At the EAM (force field) level, ZrFe$_{4}$Co (R3m) shows a volume per atom of 13 Å^3/atom.